First-principles data

Si(001)-2×1 with adsorbed H on all spectator sites, band of the bend of GeH bonded to Cl and two Si (the higher in wavenumber of 2 such; one mode per cell) at the reacting site before the step Cl* + H* → HCl(g) (with one atom from each of two neighbouring top atoms that aren't dimerised (GeH-Cl and GeH-H); each site atom also has an outer H), 2.4 nm² surface cell / DFT-PBEsol (remark: not checked against measurements; rough, from few k-points) / absolute IR intensity A per cell (E ∥ surface, both directions summed) 0.6 km/mol
amorphous SiO2 with 4.1 OH per nm², band of the Si-O stretch of OH bonded to Si (mixed with the motion of the slab's own bonds; one mode per cell) at the reacting site before the step O-H* + SiMe3(OEt) → O-SiMe3* + EtOH, 1.5 nm² cell / DFT-PBEsol (remark: not checked against measurements; one small patch, and a learned potential made the glass; less sure, as it couples to atoms that were held; rough, from few k-points) / absolute IR intensity A per cell (E ∥ surface, both directions summed) 81 km/mol